r²SCAN+rVV10 run on tetragonal actinium oxychloride [P4/nmm, no. 129] (remark: without LO-TO splitting) finished: top zone-centre optical mode = 450 cm^-1
DFT-r2SCAN run on pyrochlore dysprosium titanate (remark: without LO-TO splitting) finished: top zone-centre optical mode = 786 cm^-1
DFT-r2SCAN run on orthorhombic CuYBaS₃ [Cmcm, no. 63] (remark: without LO-TO splitting) finished: top zone-centre optical mode = 318 cm^-1
DFT-r2SCAN run on rhombohedral BaLiCl₃ [R3̄c, no. 167] (remark: without LO-TO splitting) finished: top zone-centre optical mode = 314 cm^-1
DFT-r2SCAN run on cubic cesium perchlorate (remark: without LO-TO splitting) finished: top zone-centre optical mode = 1100 cm^-1
r²SCAN+rVV10 run on Rb2Te3 [Pnma] (remark: without LO-TO splitting) finished: top zone-centre optical mode = 156 cm^-1
r²SCAN+rVV10 run on trigonal ZnLiNaTe₂ [P3m1, no. 156] (remark: without LO-TO splitting) finished: top zone-centre optical mode = 351 cm^-1
r²SCAN+rVV10 run on orthorhombic HfRaS₃ [Pnma, no. 62] (remark: without LO-TO splitting) finished: top zone-centre optical mode = 361 cm^-1
DFT-r2SCAN run on orthorhombic sodium tantalate [Pnma, no. 62] (remark: without LO-TO splitting) finished: top zone-centre optical mode = 949 cm^-1
r²SCAN+rVV10 run on ZrBr4 [P2/c] (remark: without LO-TO splitting) finished: top zone-centre optical mode = 287 cm^-1
DFT-r2SCAN run on tetragonal AuCsF₂ [P4/mmm, no. 123] (remark: without LO-TO splitting) finished: top zone-centre optical mode = 524 cm^-1
DFT-r2SCAN run on β-Li3TaO4 [C2/c] (remark: without LO-TO splitting) finished: top zone-centre optical mode = 808 cm^-1
DFT-r2SCAN run on LiBiSe2 [Fd-3m] (remark: without LO-TO splitting) finished: top zone-centre optical mode = 217 cm^-1
DFT-r2SCAN run on orthorhombic cadmium hydroxyfluoride [Pmn2₁, no. 31] (remark: without LO-TO splitting) finished: top zone-centre optical mode = 3529 cm^-1
DFT-r2SCAN run on KTiF5 [P4/m] (remark: without LO-TO splitting) finished: top zone-centre optical mode = 620 cm^-1
r²SCAN+rVV10 run on orthorhombic cesium lead iodide [Cmcm, no. 63] (remark: without LO-TO splitting) finished: top zone-centre optical mode = 110 cm^-1
DFT-HSE06 run on tetragonal Sr₄CaO₉ [I4/mmm, no. 139] (remark: without LO-TO splitting) finished: top zone-centre optical mode = 1024 cm^-1
r²SCAN+rVV10 run on rhombohedral Pb₂CN₂S [R3̄m, no. 166] (remark: without LO-TO splitting) finished: top zone-centre optical mode = 1986 cm^-1
r²SCAN+rVV10 run on Ba2MgCl6 [P-62m] (remark: without LO-TO splitting) finished: top zone-centre optical mode = 260 cm^-1
DFT-r2SCAN run on tetragonal CdLa₂O₂Se₂ [P4₂/nmc, no. 137] (remark: without LO-TO splitting) finished: top zone-centre optical mode = 536 cm^-1
DFT-r2SCAN run on orthorhombic metatitanic acid [Pbam, no. 55] (remark: without LO-TO splitting) finished: top zone-centre optical mode = 3343 cm^-1
DFT-r2SCAN run on rhombohedral HgRb₂O₂ [R3̄m, no. 166] (remark: without LO-TO splitting) finished: top zone-centre optical mode = 602 cm^-1
DFT-r2SCAN run on NbO(PO4) [P42/mbc] (remark: without LO-TO splitting) finished: top zone-centre optical mode = 1230 cm^-1
DFT-r2SCAN run on LuInF6 [Fm-3m] (remark: without LO-TO splitting) finished: top zone-centre optical mode = 629 cm^-1